wurtzite GaN (space group P6<sub>3</sub>mc), (Fe<sub>Ga</sub>–Li<sub>Ga</sub>) defect complex, charge +1, spin 3, about Cs symmetry, nucleus: N with 1 Fe at 1.84 Å, 2 Ga at 1.96 Å and 1 Li at 2.04 Å, 1.84 Å from the atom with the most spin | hybrid DFT (HSE06) (remark: may be spin-contaminated) | ¹⁴N isotropic hyperfine coupling constant: 1.72 MHz | ¹⁴N anisotropic hyperfine constant b (A∥ = a + 2b): -3.63 MHz | ¹⁴N nuclear quadrupole coupling constant: 3.48 MHz | EFG asymmetry parameter η: 0.39 | Voronoi spin population of the atom: -0.227 electrons | site-projected net spin of s character (PAW sphere): -0.001 electrons
wurtzite AlN, (Ca<sub>Al</sub>–Ca<sub>Al</sub>) defect complex, charge 0, spin 1, about C1 symmetry, nucleus: N with 3 Al at 1.90 to 1.95 Å and 1 Ca at 2.19 Å, 3.4 Å from the atom with the most spin | hybrid DFT (HSE06) | ¹⁴N isotropic hyperfine coupling constant: 12.1 MHz | ¹⁴N anisotropic hyperfine constant b (A∥ = a + 2b): 17.7 MHz | ¹⁴N nuclear quadrupole coupling constant: 4.92 MHz | EFG asymmetry parameter η: 0.03 | Voronoi spin population of the atom: 0.739 electrons | site-projected net spin of s character (PAW sphere): 0.018 electrons